Computed values

| Formula | System | Functional | Remark | Vertical transition level relative to the a-In3GaZn2O8 valence band maximum, q = -1 → -2 [eV] | Reorganisation energy released in charge state -2 after vertical charge transition from -1 [eV] | Configuration coordinate displacement ΔQ for the -1/-2 transition [amu^½ Å] |
|---|---|---|---|---|---|---|
| O interstitial near the amorphous Al2O3/amorphous In3GaZn2O8 interface | in a-In3GaZn2O8, 2.8 Å from interface 1, bonded to 1 In, 1 O and 1 Zn for q = +2, to 1 Al, 2 In and 1 Zn for q = -2 | HSE06 | one site in one model; a metastable level; the glass itself may hold the carrier; its depth differs with its charge; this method missed its lab check; includes rebonding | 3.00 | 2.26 | 11.9 |